ordered Sn0.5Si0.5O2 [No. 65] | evGW0@r2SCAN | calculated widest gap near the Fermi level: 4.837 eV | calculated gap between filled and empty levels: 4.837 eV
BaSbAsO6 [P312] | DSH | calculated widest gap near the Fermi level: 6.750 eV | calculated gap between filled and empty levels: 6.750 eV
TaIr2RuSi2 [No. 107] | OFR2 | energy of mixing from TaRu3Si2 and TaIr3Si2 in the P4/mmm structure: -88.34 meV/atom
MgTi5 [P-6m2], (11-20) surface, 4.4 Å film | HISS (remark: doubtful: it includes the strain energy of another functional's geometry) | surface energy: 1.85 J/m²